DFT results

At the r²SCAN level, a Zr-on-Cu substitution in L12 Cu3Pt (site fraction 1/24) shows a substitution energy of -1.64 eV.
According to PET-OMat-S (machine-learned potential), a Zn-on-In substitution (site 3 of 3) in GaIn3Se4 [#8] (site fraction 1/12) (remark: doubtful: it includes the strain energy of another functional's geometry) has a substitution energy of 0.34 eV.
According to r²SCAN, a Cr-on-Fe substitution in FeScGe [#129] (site fraction 1/8) (remark: doubtful) has a substitution energy of 0.47 eV.
At the r²SCAN level, Sn substituting for Ti (7-fold site) in Ti5Se4 [I4/m] (1 in 15) shows a substitution energy of 3.19 eV.
At the r²SCAN-L level, P substituting for S (site 1 of 7) in Hf2Zr2S7Se [P3m1] (1 in 28) (remark: doubtful: it includes the strain energy of another functional's geometry) shows a substitution energy of 2.67 eV.
According to GGA-PBEsol, Mg substituting for Se (site 2 of 2) in GaSe [P-6m2] (1 in 16) (remark: doubtful: it includes the strain energy of another functional's geometry) has a substitution energy of 2.39 eV.
According to HSE, a Pb-on-In substitution (site 1 of 2) in SnIn2CdO6 [#146] (site fraction 1/6) (remark: doubtful: it includes the strain energy of another functional's geometry) has a substitution energy of 2.90 eV.
According to GGA-PBEsol, Sb substituting for Sn in Ti3Sn [Pm-3m] (1 in 8) has a substitution energy of -0.24 eV.
According to r²SCAN, a Mg-on-Cu substitution in Cu2CaO3 [#59] (site fraction 1/16) has a substitution energy of -3.63 eV.
At the MS1 level, a Ni-on-Co substitution in CoMo3 [#223] (site fraction 1/8) (remark: doubtful: it includes the strain energy of another functional's geometry) shows a substitution energy of -0.17 eV.
At the TM level, a Sn-on-vanadium substitution in fcc VH2 (site fraction 1/16) (remark: doubtful: it includes the strain energy of another functional's geometry) shows a substitution energy of 4.51 eV.
According to r²SCAN, a Hg-on-Au substitution in AuKSe [#63] (site fraction 1/8) has a substitution energy of 1.08 eV.